Y2IrO6 (P42/mnm) by r2SCAN and HSE06 → static relative permittivity 22.0
LiPdGaF6 (P-31c) by r2SCAN and HSE06 → static relative permittivity 6.0
LiHoSe2 (R-3m) by r2SCAN → static relative permittivity 18.9
NiTi2O5 (Cmcm) by r2SCAN+U and HSE06 → static relative permittivity 23.0
C6H8AgIN2 (P-1) by r2SCAN and r2SCAN+rVV10 → static relative permittivity 4.2
KBa2P5O15 (Pc) by r2SCAN → static relative permittivity 7.0
MgIn2SnAs4 (I-42m) by r2SCAN and r2SCAN+rVV10 → static relative permittivity 13.6
Zn3CoFe8O16 (P-4m2) by r2SCAN+U and HSE06 → static relative permittivity 15.3
Ba2YScO5 (Cmc21) by r2SCAN → static relative permittivity 18.8
Gd(NO3)(OH)2 (P21) by r2SCAN+rVV10 and HSE06 → static relative permittivity 7.6
alpha-Li2MnSnS4 by r2SCAN and HSE06 → static relative permittivity 7.0
CuCoCrF6 (P-31c) by r2SCAN+U and HSE06 → static relative permittivity 6.8
SrCa2N2 (P-3m1) by r2SCAN → static relative permittivity 24.0
CoIn2GeO6 (R3) by r2SCAN+U and HSE06 → static relative permittivity 12.8
ordered Ba0.5Sr0.5As (P-62m) by r2SCAN and r2SCAN+rVV10 → static relative permittivity 12.5
Sr2NbWN5 (Cmc21) by r2SCAN → static relative permittivity 23.2